DFT results

[r2SCAN+U] CsVOF3 (Pbam): average Bader volume of Cs = 34.2 Å³, average Bader volume of V = 7.2 Å³, average Bader volume of O = 18.1 Å³, average Bader volume of F = 14.3 Å³